DFT results

Pb7Ti12SnO32 (space group Cm), wavelength: 450, thickness: 1000, diameter: 30, bias: 2, gap: HSE06, bands: semilocal | AMSET (on r2SCAN's bands) | electron mobility in the photodiode: 9.1 cm²/Vs | photodiode hole mobility μh: 23.1 cm²/Vs
ordered Cd0.75Zn0.25Se (space group No. 215), wavelength: 450, thickness: 1000, diameter: 30, bias: 2, gap: HSE06, bands: semilocal | AMSET (on r2SCAN's bands) | electron mobility in the photodiode: 487.9 cm²/Vs